Simulation summary

Task: estimate the GGA-PBE result for In2GaAs2Sb (space group P3m1) (remark: doubtful: it includes the strain energy of another functional's geometry).
Answer: ΔH_f -0.2 eV per atom

Task: estimate the r²SCAN result for Ti4Si2PbGe (space group Pmmm) (1/1 superlattice) (remark: doubtful: it includes the strain energy of another functional's geometry).
Answer: ΔH_f -0.3 eV per atom

Q: What does LDA give for In4Al2PNSb4 (space group P-4m2) (2 + 2 superlattice)?
A: The ΔH_f is 0.0 eV per atom.

Q: What does GGA-PBEsol give for NbMoCSi (space group P3m1)?
A: The ΔH_f is -0.3 eV per atom.

Task: estimate the GGA-PBE result for CoNiP2 (space group P-3m1).
Answer: ΔH_f -0.5 eV per atom

Q: What does GGA-PBE give for CaMg2Bi2 (space group P-3m1)?
A: The ΔH_f is -0.6 eV per atom.

Task: estimate the GGA-PBEsol result for PdPtAu2 (space group P-6m2) (4/4 superlattice).
Answer: ΔH_f 0.0 eV per atom

Q: What does GGA-PBE give for AgCuIn2Se2S2 (space group P-4) (2/2 superlattice)?
A: The ΔH_f is -0.4 eV per atom.

Task: estimate the MACE-MPA-0 (machine-learned potential) result for ordered CdTe0.5Se0.5 (space group P3m1).
Answer: ΔH_f -0.5 eV per atom

Task: estimate the PET-OMat-S (machine-learned potential) result for WMoCSi (space group P3m1).
Answer: ΔH_f -0.1 eV per atom

Q: What does SCAN give for KNaLi2Te2 (space group Pccm) (2/2 superlattice) (remark: doubtful: it includes the strain energy of another functional's geometry)?
A: The ΔH_f is -1.2 eV per atom.

Q: What does PET-MAD-S 1.6 (machine-learned potential) give for Zr2MoWN4 (space group P-6m2) (3/3 superlattice)?
A: The ΔH_f is -1.0 eV per atom.

Q: What does PBE+D3(BJ) give for a 2D sheet of HfSSe?
A: The ΔH_f is -1.4 eV per atom.

Task: estimate the GGA-PBEsol result for CdZnSSe (space group P3m1).
Answer: ΔH_f -0.6 eV per atom

Q: What does r2SCAN+rVV10 give for a 2D sheet of Bi2Te2S (remark: doubtful: it includes the strain energy of another functional's geometry)?
A: The ΔH_f is -0.3 eV per atom.

Q: What does MACE-MPA-0 (machine-learned potential) give for ZrTaCN (space group P4/mmm)?
A: The ΔH_f is -1.2 eV per atom.

Q: What does r²SCAN give for TaNbCN (space group P3m1)?
A: The ΔH_f is -0.9 eV per atom.

Q: What does r²SCAN give for HfZrS2TeSe (space group Pm) (2/2 superlattice) (remark: doubtful: it includes the strain energy of another functional's geometry)?
A: The ΔH_f is -1.5 eV per atom.

Q: What does GGA-PBE give for Hf5Nb (space group Cm)?
A: The ΔH_f is 0.1 eV per atom.

Q: What does GGA-PBEsol give for MgCdZn2Te4 (space group P3m1) (2/2 superlattice)?
A: The ΔH_f is -0.5 eV per atom.

Task: estimate the GGA-PBEsol result for Y2CF (space group R-3m).
Answer: ΔH_f -1.6 eV per atom

Q: What does SevenNet-l3i5 (machine-learned potential) give for MnCoPdNi (space group Pmmm)?
A: The ΔH_f is 0.0 eV per atom.

Task: estimate the GGA-PBEsol result for CeCuSn (space group P63/mmc).
Answer: ΔH_f -0.4 eV per atom

Q: What does GGA-PBE give for CoTa2 (space group Fm-3m) (remark: doubtful: it includes the strain energy of another functional's geometry)?
A: The ΔH_f is 0.3 eV per atom.

Q: What does LDA give for CuAgIn2S4 (space group P-4m2) (2/2 superlattice)?
A: The ΔH_f is -0.6 eV per atom.

Task: estimate the r²SCAN result for In3Ga3P2As2Sb2 (space group Pmn21) (2 + 2 superlattice).
Answer: ΔH_f -0.3 eV per atom

Q: What does SevenNet-l3i5 (machine-learned potential) give for FeRuSiP (space group Pm) (1/1 superlattice)?
A: The ΔH_f is -0.6 eV per atom.

Task: estimate the GGA-PBEsol result for TaPbS2 (space group P63/mmc).
Answer: ΔH_f -1.0 eV per atom

Task: estimate the MACE-MPA-0 (machine-learned potential) result for Y2TaNbO8 (space group P2) (1/1 superlattice).
Answer: ΔH_f -3.3 eV per atom

Q: What does LDA give for a 2D sheet of InGaSeTe (remark: doubtful: it includes the strain energy of another functional's geometry)?
A: The ΔH_f is -0.3 eV per atom.

Q: What does RPBE give for ZrTi2VGe4 (space group Pmmm)?
A: The ΔH_f is -0.3 eV per atom.

Task: estimate the GGA-PBE result for ordered Ta0.5Nb0.5C (space group P-3m1).
Answer: ΔH_f -0.6 eV per atom